Sc3RhIn3Sn2 in P31m; r2SCAN+rVV10; N(E) within ~0.4 eV of EF: 0.426 states/eV per atom
hexagonal CaNb6Sn6 in P6/mmm, no. 191, point defect Bi_Sn (site 2 of 3), 1 in every 18 substituted; r2SCAN+rVV10; N(E) within ~0.4 eV of EF: 0.456 states/eV per atom
tetragonal HfTaGe in I4/mmm, no. 139; PBEsol; N(E) within ~0.4 eV of EF: 0.463 states/eV per atom
trigonal AuCu2Sn3 in P-3m1, no. 164; r2SCAN+SOC; N(E) within ~0.4 eV of EF: 0.308 states/eV per atom
monoclinic Nb3W3Mo in Cm, no. 8, point defect Mo_Nb^× (site 2 of 3), 28-atom simulation cell; r2SCAN; N(E) within ~0.4 eV of EF: 0.559 states/eV per atom
tetragonal MgAu5Al in P4/mmm, no. 123, point defect In_Au (12-fold site), 1 in every 20 substituted; AM05 (remark: doubtful); N(E) within ~0.4 eV of EF: 0.270 states/eV per atom
tetragonal tin ditelluride in I4/mmm, no. 139; N12; N(E) within ~0.4 eV of EF: 0.605 states/eV per atom
tetragonal Nb2Rh2In in I4/mmm, no. 139; OFR2 (remark: doubtful: the average over energy may be far from the value at the Fermi level itself, and can even change the other way); N(E) within ~0.4 eV of EF: 0.818 states/eV per atom
trigonal VMoC in P3m1, no. 156, point defect v_V^×, 27-atom simulation cell; r2SCAN; N(E) within ~0.4 eV of EF: 0.548 states/eV per atom
tetragonal LaYBi in P4/nmm, no. 129, point defect V_Y^×, 24-atom simulation cell; r2SCAN; N(E) within ~0.4 eV of EF: 0.963 states/eV per atom
rhombohedral Sc4RuZnGa2 in R-3m, no. 166, point defect Au_Ru, 1 in every 4 substituted; MS1; N(E) within ~0.4 eV of EF: 0.462 states/eV per atom
tetragonal HfPtPdCu in I-4m2, no. 119, point defect Pd_Pt^×, 32-atom simulation cell; HSE06; N(E) within ~0.4 eV of EF: 0.298 states/eV per atom
Ba3Fe2InO9 in P-3m1; MS-B86bl; N(E) within ~0.4 eV of EF: 0.141 states/eV per atom; spin polarization near EF: 55.03 %; largest single-site spin moment (m_max): 2.953 μB
rhombohedral Hf3Zr3NbN8 in R-3m, no. 166, Zr-site vanadium, 1 in every 6 substituted; r2SCAN; N(E) within ~0.4 eV of EF: 0.273 states/eV per atom; spin polarization near EF: -2.06 %; M_tot per cell: 2.154 μB; largest single-site spin moment (m_max): 1.903 μB
MgPd6Zn5 in Cmmm; r2SCAN+D3(BJ); N(E) within ~0.4 eV of EF: 0.246 states/eV per atom
half-Heusler ErAuSn in F-43m; r2SCAN; N(E) within ~0.4 eV of EF: 1.476 states/eV per atom; spin polarization near EF: -92.02 %; largest single-site spin moment (m_max): 2.807 μB
V5B2C in I4/mcm, Ti substituting for V (8-fold site), 5% Ti; rMS-RPBEl; N(E) within ~0.4 eV of EF: 0.498 states/eV per atom
tetragonal Sc2CoNiGa10 in P4/mmm, no. 123, point defect V_Sc^×, 28-atom simulation cell; r2SCAN+SOC; N(E) within ~0.4 eV of EF: 0.322 states/eV per atom
tetragonal YAuBi2 in P4/mmm, no. 123, point defect In_Bi, 1 in every 16 substituted; HSE06; N(E) within ~0.4 eV of EF: 0.392 states/eV per atom
tetragonal TiNbRu2 in P4/mmm, no. 123; PBEsol; N(E) within ~0.4 eV of EF: 0.794 states/eV per atom
tetragonal ScPd2Cu in P4/mmm, no. 123, point defect Zn_Pd, 1 in every 16 substituted; r2SCAN; N(E) within ~0.4 eV of EF: 0.456 states/eV per atom
orthorhombic Cu2CdPbTe4 in Fmm2, no. 42; PBEsol; N(E) within ~0.4 eV of EF: 0.367 states/eV per atom
fluorite-type platinum dialuminide in Fm-3m, no. 225, point defect Sb_Pt, 1 in every 16 substituted; optB88-vdW; N(E) within ~0.4 eV of EF: 0.360 states/eV per atom
cubic Nb6RuIn in Pm-3, no. 200, point defect Cu_Ru, 1 in every 4 substituted; vdW-DF-cx; N(E) within ~0.4 eV of EF: 0.916 states/eV per atom
orthorhombic CaCu2O3 in Pmmn, no. 59; MS-B86bl; N(E) within ~0.4 eV of EF: 0.274 states/eV per atom
cubic NaPt3O4 in Pm-3n, no. 223, point defect Mn_Pt, 1 in every 12 substituted; BEEF-vdW; N(E) within ~0.4 eV of EF: 0.257 states/eV per atom; spin polarization near EF: 14.81 %; M_tot per cell: 3.694 μB; largest single-site spin moment (m_max): 3.449 μB
Pt9NiSi5 in I-4m2, neutral Si vacancy (site 1 of 3), 30-atom cell; PBEsol; N(E) within ~0.4 eV of EF: 0.306 states/eV per atom
tetragonal Nb5Ir4Zn in P4/mmm, no. 123, point defect Ta_Nb (site 2 of 3), 1 in every 20 substituted; BEEF-vdW; N(E) within ~0.4 eV of EF: 0.812 states/eV per atom
rhombohedral Ti2Si2MoC5 in R3m, no. 160, point defect Ti_Si^× (site 2 of 2), 40-atom simulation cell; r2SCAN+SOC; N(E) within ~0.4 eV of EF: 0.298 states/eV per atom
VZn3Ga3 in R-3m, neutral V vacancy, 28-atom cell; LDA; N(E) within ~0.4 eV of EF: 0.379 states/eV per atom
trigonal GaGeSb in P-3m1, no. 164, point defect As_Ge, 1 in every 8 substituted; r2SCAN; N(E) within ~0.4 eV of EF: 0.126 states/eV per atom
orthorhombic Ti4Al3 in Cmmm, no. 65, point defect V_Ti^× (15-fold site), 28-atom simulation cell; WC; N(E) within ~0.4 eV of EF: 0.810 states/eV per atom